Calculated properties

With r2SCAN+rVV10, we obtain for SiH3(NEt2) adsorbed on α-quartz SiO2(0001) with 9.7 geminal silanols per nm² (adsorbed without dissociation, 0.70/nm²) an E_def(surface) of 0.37 eV, a distortion energy of the adsorbate, E_dist,ads of 0.09 eV, a ΔE_int of the deformed adsorbate and slab of -1.16 eV and a non-local dispersion part of the adsorption energy of -0.34 eV.